Simulation summary

Formula; Space group; Functional; Result
Ge3N2; R3m, rhombohedral; PBEsol; volume 13.3 Å³/atom
ordered Cd0.5Hg0.5S; R3m, rhombohedral; r2SCAN; hole mass (harmonic mean over directions) 0.178 m_e